{"formula": "W2OsBe3", "sg": "P63/mmc", "xc": "DFT (r2SCAN)", "magnetic moment [μB per atom]": 0.0}
{"formula": "NiMn₂Ba₂Sb₄", "sg": "P4mm", "xc": "DFT (r2SCAN)", "magnetic moment [μB per atom]": 0.0}
{"formula": "PdCs₂P₂", "sg": "Cmcm", "xc": "DFT (PBE)", "density [g/cm³]": 4.36, "cohesive energy [eV/atom]": 2.97}
{"formula": "CrCaO₂", "sg": "P4/mmm", "xc": "hybrid DFT (HSE06)", "computed least direct gap [eV]": 2.78, "density [g/cm³]": 4.24, "energy above competing phases [meV/atom]": 41}
{"formula": "Rb2CuF5", "sg": "P4/mmm", "xc": "hybrid DFT (HSE06)", "formation energy [eV per atom]": -2.3}
{"formula": "Pd₂CuF₆", "sg": "P2₁/c", "xc": "DFT (r2SCAN)", "magnetic moment [μB per atom]": 0.0}
{"formula": "CaCrF4", "sg": "P4/mcc", "xc": "r2SCAN+U", "formation energy [eV per atom]": -3.4}
{"formula": "Hf₃Sc₄O₁₂", "sg": "P1̄", "xc": "DFT (r2SCAN)", "magnetic moment [μB per atom]": 0.0}